First-principles data

ZnBr* + * → Zn* + Br* on Mo(110), with * a surface site / harmonic transition-state theory on RPBE//rev-vdW-DF2 / decadic logarithm of the forward rate coefficient in s⁻¹ at 200 °C: 12.0 / decadic logarithm of the forward rate coefficient in s⁻¹ at 300 °C: 12.0 / decadic logarithm of the forward rate coefficient in s⁻¹ at 400 °C: 12.1 / log10 of the reverse rate constant in s⁻¹ at 300 °C, per site at unit coverages: 7.8
decomposition of adsorbed SiH2F2 to adsorbed SiH2F and adsorbed F on the silicon-terminated (10-11) face of hexagonal MoSi2 / harmonic transition-state theory on r²SCAN+rVV10//rev-vdW-DF2 (remark: the same calculation in rev-vdW-DF2 missed its lab check on barriers) / decadic logarithm of the forward rate coefficient in s⁻¹ at 200 °C: 3.2 / decadic logarithm of the forward rate coefficient in s⁻¹ at 300 °C: 4.6 / decadic logarithm of the forward rate coefficient in s⁻¹ at 400 °C: 5.6 / log10 γ at 300 °C, γ = reaction probability per gas-surface collision: -8.4
conversion of MoNI* and H* to MoN* and HI* on the mixed Mo–N termination of β-Mo2N(001) / harmonic transition-state theory on r²SCAN+rVV10//rev-vdW-DF2 (remark: the same calculation in rev-vdW-DF2 missed its lab check on barriers; only an estimate, as no saddle converged) / log₁₀(k1/s⁻¹), forward step, per site with θ = 1 for each adsorbed reactant, T = 200 °C: -16.1 / log₁₀(k1/s⁻¹), forward step, per site with θ = 1 for each adsorbed reactant, T = 300 °C: -11.0 / log₁₀(k1/s⁻¹), forward step, per site with θ = 1 for each adsorbed reactant, T = 400 °C: -7.5 / log10 of the reverse rate constant in s⁻¹ at 300 °C, per site at unit coverages: 12.4
surface reaction Ir(cyclo[C(CH2)CHCHCHCH])(cod)(ads) → Ir(cod)(ads) + cyclo[C(CH2)CHCHCHCH](ads) on Ir(111), cod: 1,5-cyclooctadiene / harmonic transition-state theory on RPBE//rev-vdW-DF2 / decadic logarithm of the forward rate coefficient in s⁻¹ at 200 °C: 9.9 / decadic logarithm of the forward rate coefficient in s⁻¹ at 300 °C: 10.6 / decadic logarithm of the forward rate coefficient in s⁻¹ at 400 °C: 11.0 / log10 of the reverse rate constant in s⁻¹ at 300 °C, per site at unit coverages: 1.9
elementary step CH3O* → CH3* + O* on the Si-terminated (011) surface of MnP-type RhSi (axes b < a < c) / harmonic transition-state theory on optB88-vdW//rev-vdW-DF2 (remark: the same calculation in rev-vdW-DF2 missed its lab check on barriers) / decadic logarithm of the forward rate coefficient in s⁻¹ at 200 °C: -10.6 / decadic logarithm of the forward rate coefficient in s⁻¹ at 300 °C: -6.6 / decadic logarithm of the forward rate coefficient in s⁻¹ at 400 °C: -3.8 / log10 of the reverse rate constant in s⁻¹ at 300 °C, per site at unit coverages: -6.2
elementary step SiFCH3* + * → SiCH3* + F* on TaSi2(10-12) with Si termination / harmonic transition-state theory on optB88-vdW//rev-vdW-DF2 (remark: the same calculation in rev-vdW-DF2 missed its lab check on barriers; the surface itself rearranges) / decadic logarithm of the forward rate coefficient in s⁻¹ at 200 °C: 10.0 / decadic logarithm of the forward rate coefficient in s⁻¹ at 300 °C: 10.4 / decadic logarithm of the forward rate coefficient in s⁻¹ at 400 °C: 10.8 / log10 of the reverse rate constant in s⁻¹ at 300 °C, per site at unit coverages: 8.0
Nb(CH3)2Cl* → Nb(CH3)Cl* + CH3* on Si-terminated NbSi2(10-12) / harmonic transition-state theory on RPBE//rev-vdW-DF2 (remark: the surface itself rearranges) / decadic logarithm of the forward rate coefficient in s⁻¹ at 200 °C: 8.9 / decadic logarithm of the forward rate coefficient in s⁻¹ at 300 °C: 9.6 / decadic logarithm of the forward rate coefficient in s⁻¹ at 400 °C: 10.1
step in which adsorbed CH3C(CH)OH and adsorbed O react to give adsorbed CH3C(C)OH and adsorbed OH on Ru(0001) / harmonic transition-state theory on r²SCAN+rVV10//rev-vdW-DF2 (remark: the same calculation in rev-vdW-DF2 missed its lab check on barriers) / log₁₀(k1/s⁻¹), forward step, per site with θ = 1 for each adsorbed reactant, T = 200 °C: -0.8 / log₁₀(k1/s⁻¹), forward step, per site with θ = 1 for each adsorbed reactant, T = 300 °C: 1.8 / log₁₀(k1/s⁻¹), forward step, per site with θ = 1 for each adsorbed reactant, T = 400 °C: 3.7 / log10 of the reverse rate constant in s⁻¹ at 300 °C, per site at unit coverages: 3.9
reaction Ru(acac)* → Ru(CH3C(O)CC(CH3)O)* + H* on Ru/Si-terminated CsCl-type RuSi(110), acac: acetylacetonate / harmonic transition-state theory on r²SCAN+rVV10//rev-vdW-DF2 (remark: the same calculation in rev-vdW-DF2 missed its lab check on barriers; the barrier may be too low, as DFT didn't follow the whole path) / decadic logarithm of the forward rate coefficient in s⁻¹ at 200 °C: 2.1 / decadic logarithm of the forward rate coefficient in s⁻¹ at 300 °C: 3.8 / decadic logarithm of the forward rate coefficient in s⁻¹ at 400 °C: 5.1 / log10 of the reverse rate constant in s⁻¹ at 300 °C, per site at unit coverages: 4.3
surface reaction NH2N_ads → NHN_ads + H_ads on single-crystal Rh(111) / harmonic transition-state theory on RPBE//rev-vdW-DF2 / decadic logarithm of the forward rate coefficient in s⁻¹ at 200 °C: 0.1 / decadic logarithm of the forward rate coefficient in s⁻¹ at 300 °C: 2.3 / decadic logarithm of the forward rate coefficient in s⁻¹ at 400 °C: 3.9 / log10 of the reverse rate constant in s⁻¹ at 300 °C, per site at unit coverages: 2.8
the reaction CH2CH* → CH2* + CH* on Si-terminated NiSi2(111) / harmonic transition-state theory on optB88-vdW//rev-vdW-DF2 (remark: the same calculation in rev-vdW-DF2 missed its lab check on barriers) / decadic logarithm of the forward rate coefficient in s⁻¹ at 200 °C: -8.1 / decadic logarithm of the forward rate coefficient in s⁻¹ at 300 °C: -4.6 / decadic logarithm of the forward rate coefficient in s⁻¹ at 400 °C: -2.1 / log10 of the reverse rate constant in s⁻¹ at 300 °C, per site at unit coverages: 4.6
surface reaction CH3C(CH3)OH_ads → CH3C(CH2)OH_ads + H_ads on single-crystal Ni(111) / harmonic transition-state theory on r²SCAN+rVV10//rev-vdW-DF2 (remark: the same calculation in rev-vdW-DF2 missed its lab check on barriers) / decadic logarithm of the forward rate coefficient in s⁻¹ at 200 °C: 7.7 / decadic logarithm of the forward rate coefficient in s⁻¹ at 300 °C: 8.7 / decadic logarithm of the forward rate coefficient in s⁻¹ at 400 °C: 9.3 / log10 of the reverse rate constant in s⁻¹ at 300 °C, per site at unit coverages: 4.0
reaction iPr-dad* → CH3CH(CH3)NCHCNCH(CH3)CH3* + H* on Si-terminated CoSi2(111), iPr-dad: 1,4-diisopropyl-1,4-diazabutadiene / harmonic transition-state theory on RPBE//rev-vdW-DF2 (remark: the barrier may be too low, as DFT didn't follow the whole path) / decadic logarithm of the forward rate coefficient in s⁻¹ at 200 °C: 13.0 / decadic logarithm of the forward rate coefficient in s⁻¹ at 300 °C: 13.1 / decadic logarithm of the forward rate coefficient in s⁻¹ at 400 °C: 13.1 / log10 of the reverse rate constant in s⁻¹ at 300 °C, per site at unit coverages: 6.7 / log10 γ at 300 °C, γ = reaction probability per gas-surface collision: -5.9
elementary step SiClOH* + * → SiOH* + Cl* on tetragonal WSi2(112) with Si termination / harmonic transition-state theory on r²SCAN+rVV10//rev-vdW-DF2 (remark: the same calculation in rev-vdW-DF2 missed its lab check on barriers) / decadic logarithm of the forward rate coefficient in s⁻¹ at 200 °C: 8.7 / decadic logarithm of the forward rate coefficient in s⁻¹ at 300 °C: 9.4 / decadic logarithm of the forward rate coefficient in s⁻¹ at 400 °C: 9.9
bond-breaking step that turns adsorbed AlClI into adsorbed AlCl plus iodine adatom on Al/Co-terminated CoAl(110) / harmonic transition-state theory on optB88-vdW//rev-vdW-DF2 (remark: the same calculation in rev-vdW-DF2 missed its lab check on barriers; a bond is so stretched that an adsorbate may be little more than its pieces) / decadic logarithm of the forward rate coefficient in s⁻¹ at 200 °C: 10.8 / decadic logarithm of the forward rate coefficient in s⁻¹ at 300 °C: 11.2 / decadic logarithm of the forward rate coefficient in s⁻¹ at 400 °C: 11.4
BN* → B* + N* on the Si-terminated IrSi(011) surface (b < a < c setting) / harmonic transition-state theory on rev-vdW-DF2 (remark: this method missed its lab check on barriers) / decadic logarithm of the forward rate coefficient in s⁻¹ at 200 °C: -15.7 / decadic logarithm of the forward rate coefficient in s⁻¹ at 300 °C: -10.7 / decadic logarithm of the forward rate coefficient in s⁻¹ at 400 °C: -7.2 / log10 of the reverse rate constant in s⁻¹ at 300 °C, per site at unit coverages: 8.6
the reaction Mo(Cp)* → Mo(cyclo[CCHCHCHCH])* + H* on Si-terminated Mo3Si(110) / harmonic transition-state theory on r²SCAN+rVV10//rev-vdW-DF2 (remark: the same calculation in rev-vdW-DF2 missed its lab check on barriers) / decadic logarithm of the forward rate coefficient in s⁻¹ at 200 °C: -4.6 / decadic logarithm of the forward rate coefficient in s⁻¹ at 300 °C: -1.7 / decadic logarithm of the forward rate coefficient in s⁻¹ at 400 °C: 0.4 / log10 of the reverse rate constant in s⁻¹ at 300 °C, per site at unit coverages: 3.3
the reaction SiCl2I2* → SiClI2* + Cl* on Si-terminated PtSi(011) (axes b < a < c) / harmonic transition-state theory on RPBE//rev-vdW-DF2 (remark: a pose with a barely broken bond is lower; further bonds break past the saddle; the reactant is unbound in this method, so this means little) / decadic logarithm of the forward rate coefficient in s⁻¹ at 200 °C: 7.3 / decadic logarithm of the forward rate coefficient in s⁻¹ at 300 °C: 8.3 / decadic logarithm of the forward rate coefficient in s⁻¹ at 400 °C: 9.0
reaction Al(C2H5)2(Cp)* → Al(C2H5)(Cp)* + C2H5* on Al-terminated Al3Ti(110) / harmonic transition-state theory on optB88-vdW//rev-vdW-DF2 (remark: the same calculation in rev-vdW-DF2 missed its lab check on barriers; the barrier may be far too high, as the path may not begin at the reactant's lowest pose; the saddle is mainly another motion than the bond's breaking) / decadic logarithm of the forward rate coefficient in s⁻¹ at 200 °C: 7.7 / decadic logarithm of the forward rate coefficient in s⁻¹ at 300 °C: 8.7 / decadic logarithm of the forward rate coefficient in s⁻¹ at 400 °C: 9.4 / log10 of the reverse rate constant in s⁻¹ at 300 °C, per site at unit coverages: 5.1 / log10 γ at 300 °C, γ = reaction probability per gas-surface collision: -0.6
MoO(OH)Cl2* → MoOCl2* + OH* on Si-terminated Mo5Si3(110) / harmonic transition-state theory on rev-vdW-DF2 (remark: this method missed its lab check on barriers; a bond is so stretched that an adsorbate may be little more than its pieces; the barrier may be far too high, as the path may not begin at the reactant's lowest pose; no saddle, as the path falls straight to the products) / decadic logarithm of the forward rate coefficient in s⁻¹ at 200 °C: 7.2 / decadic logarithm of the forward rate coefficient in s⁻¹ at 300 °C: 8.0 / decadic logarithm of the forward rate coefficient in s⁻¹ at 400 °C: 8.6
AlH(CH3)Br(ads) → AlHBr(ads) + CH3(ads) on γ-TiAl(110) with Al termination / harmonic transition-state theory on rev-vdW-DF2 (remark: this method missed its lab check on barriers) / decadic logarithm of the forward rate coefficient in s⁻¹ at 200 °C: 8.1 / decadic logarithm of the forward rate coefficient in s⁻¹ at 300 °C: 8.8 / decadic logarithm of the forward rate coefficient in s⁻¹ at 400 °C: 9.4 / log10 of the reverse rate constant in s⁻¹ at 300 °C, per site at unit coverages: 11.6 / log10 γ at 300 °C, γ = reaction probability per gas-surface collision: 0.0
elementary step Al(C2H5)Cl* + * → Al(C2H5)* + Cl* on Al3Ta(110) with Al termination / harmonic transition-state theory on optB88-vdW//rev-vdW-DF2 (remark: the same calculation in rev-vdW-DF2 missed its lab check on barriers; no saddle was found on the path) / decadic logarithm of the forward rate coefficient in s⁻¹ at 200 °C: 8.3 / decadic logarithm of the forward rate coefficient in s⁻¹ at 300 °C: 9.2 / decadic logarithm of the forward rate coefficient in s⁻¹ at 400 °C: 9.9
surface reaction WOCl_ads → WO_ads + Cl_ads on single-crystal W(110) / harmonic transition-state theory on rev-vdW-DF2 (remark: this method missed its lab check on barriers) / decadic logarithm of the forward rate coefficient in s⁻¹ at 200 °C: 5.1 / decadic logarithm of the forward rate coefficient in s⁻¹ at 300 °C: 6.4 / decadic logarithm of the forward rate coefficient in s⁻¹ at 400 °C: 7.4 / log10 of the reverse rate constant in s⁻¹ at 300 °C, per site at unit coverages: 11.4
bond-breaking step that turns adsorbed CH3CH(CH3)NCHCHNC(CH2)CH3 into adsorbed CH3CH(CH3)NCHCHNC(CH)CH3 plus hydrogen adatom on Al/Ni-terminated NiAl(110) / harmonic transition-state theory on r²SCAN+rVV10//rev-vdW-DF2 (remark: the same calculation in rev-vdW-DF2 missed its lab check on barriers) / decadic logarithm of the forward rate coefficient in s⁻¹ at 200 °C: 8.5 / decadic logarithm of the forward rate coefficient in s⁻¹ at 300 °C: 9.3 / decadic logarithm of the forward rate coefficient in s⁻¹ at 400 °C: 9.9 / log10 of the reverse rate constant in s⁻¹ at 300 °C, per site at unit coverages: 7.8 / log10 γ at 300 °C, γ = reaction probability per gas-surface collision: 0.0
reaction cyclo[CH(SiCl3)CHCHCHCH]* → cyclo[CH(SiCl2)CHCHCHCH]* + Cl* on Si-terminated TiSi(210) (axes b < c < a) / harmonic transition-state theory on r²SCAN+rVV10//rev-vdW-DF2 (remark: the same calculation in rev-vdW-DF2 missed its lab check on barriers) / decadic logarithm of the forward rate coefficient in s⁻¹ at 200 °C: 3.4 / decadic logarithm of the forward rate coefficient in s⁻¹ at 300 °C: 4.8 / decadic logarithm of the forward rate coefficient in s⁻¹ at 400 °C: 5.7 / log10 of the reverse rate constant in s⁻¹ at 300 °C, per site at unit coverages: -8.3 / log10 γ at 300 °C, γ = reaction probability per gas-surface collision: -4.1
reaction Ti(CH3CH(CH3)O)2* → Ti(CH3CH(CH3)O)(CH3C(CH3)O)* + H* on Si-terminated C49-TiSi2(021) (axes a < c < b) / harmonic transition-state theory on optB88-vdW//rev-vdW-DF2 (remark: the same calculation in rev-vdW-DF2 missed its lab check on barriers; the surface itself rearranges; the barrier may be too low, as DFT didn't follow the whole path; the saddle is mainly another motion than the bond's breaking) / decadic logarithm of the forward rate coefficient in s⁻¹ at 200 °C: 0.3 / decadic logarithm of the forward rate coefficient in s⁻¹ at 300 °C: 2.4 / decadic logarithm of the forward rate coefficient in s⁻¹ at 400 °C: 3.9 / log10 of the reverse rate constant in s⁻¹ at 300 °C, per site at unit coverages: -0.5
the reaction Rh(C2H5)(CO)2* → Rh(C2H4)(CO)2* + H* on Al/Rh-terminated RhAl(110) / harmonic transition-state theory on optB88-vdW//rev-vdW-DF2 (remark: the same calculation in rev-vdW-DF2 missed its lab check on barriers; the barrier may be too low, as DFT didn't follow the whole path) / decadic logarithm of the forward rate coefficient in s⁻¹ at 200 °C: 8.7 / decadic logarithm of the forward rate coefficient in s⁻¹ at 300 °C: 9.4 / decadic logarithm of the forward rate coefficient in s⁻¹ at 400 °C: 9.8 / log10 of the reverse rate constant in s⁻¹ at 300 °C, per site at unit coverages: 4.0
the reaction Ni(tmeda)Cl2* + SiCl3* → Ni(tmeda)Cl* + SiCl4* on Ni-terminated δ-Ni2Si(100) (axes b < a < c), tmeda: tetramethylethylenediamine / harmonic transition-state theory on RPBE//rev-vdW-DF2 (remark: only an estimate, as no saddle converged; further bonds break past the saddle) / log₁₀(k1/s⁻¹), forward step, per site with θ = 1 for each adsorbed reactant, T = 200 °C: 1.9 / log₁₀(k1/s⁻¹), forward step, per site with θ = 1 for each adsorbed reactant, T = 300 °C: 3.9 / log₁₀(k1/s⁻¹), forward step, per site with θ = 1 for each adsorbed reactant, T = 400 °C: 5.2 / log10 of the reverse rate constant in s⁻¹ at 300 °C, per site at unit coverages: 4.3
step in which adsorbed CH3C(O)CHC(O)CH2O and adsorbed O react to give adsorbed CH3C(O)CHC(O)CHO and adsorbed OH on Cu(111) / harmonic transition-state theory on rev-vdW-DF2 (remark: this method missed its lab check on barriers) / log₁₀(k1/s⁻¹), forward step, per site with θ = 1 for each adsorbed reactant, T = 200 °C: 6.6 / log₁₀(k1/s⁻¹), forward step, per site with θ = 1 for each adsorbed reactant, T = 300 °C: 7.7 / log₁₀(k1/s⁻¹), forward step, per site with θ = 1 for each adsorbed reactant, T = 400 °C: 8.5 / log10 of the reverse rate constant in s⁻¹ at 300 °C, per site at unit coverages: 5.2
the reaction Ta(CH3O)3(NH3)* → Ta(CH3O)3(NH2)* + H* on N-terminated ε-TaN(10-11) / harmonic transition-state theory on optB88-vdW//rev-vdW-DF2 (remark: the same calculation in rev-vdW-DF2 missed its lab check on barriers) / decadic logarithm of the forward rate coefficient in s⁻¹ at 200 °C: 11.0 / decadic logarithm of the forward rate coefficient in s⁻¹ at 300 °C: 11.6 / decadic logarithm of the forward rate coefficient in s⁻¹ at 400 °C: 12.0 / log10 of the reverse rate constant in s⁻¹ at 300 °C, per site at unit coverages: -4.9
reaction CH2C* → CH2* + C* on Si-terminated HfSi(210) (axes b < c < a) / harmonic transition-state theory on RPBE//rev-vdW-DF2 / decadic logarithm of the forward rate coefficient in s⁻¹ at 200 °C: -9.5 / decadic logarithm of the forward rate coefficient in s⁻¹ at 300 °C: -5.6 / decadic logarithm of the forward rate coefficient in s⁻¹ at 400 °C: -2.8
the reaction BH2N(C(CH3)(NCH3))(CH3)* → BHN(C(CH3)(NCH3))(CH3)* + H* on Co(0001) / harmonic transition-state theory on r²SCAN+rVV10//rev-vdW-DF2 (remark: the same calculation in rev-vdW-DF2 missed its lab check on barriers) / decadic logarithm of the forward rate coefficient in s⁻¹ at 200 °C: 8.9 / decadic logarithm of the forward rate coefficient in s⁻¹ at 300 °C: 9.7 / decadic logarithm of the forward rate coefficient in s⁻¹ at 400 °C: 10.2 / log10 of the reverse rate constant in s⁻¹ at 300 °C, per site at unit coverages: 12.6 / log10 γ at 300 °C, γ = reaction probability per gas-surface collision: 0.0